[BEEF-vdW] trigonal CdSn2Se2Te (P3m1): average DOS within approximately ±0.2 eV of the Fermi level = 0.026 states/eV per atom
[PBEsol] Sc2ZrZn6 (P6/mmm): elastic tensor component C33 = 124.5 GPa, elastic tensor component C44 = 60.24 GPa, Poisson's ratio (Voigt–Reuss–Hill average) = 0.233, speed of sound (longitudinal, polycrystalline) = 5.304 km/s, aggregate shear-wave velocity VS = 3.131 km/s, elastic Debye temperature θD = 404.7 K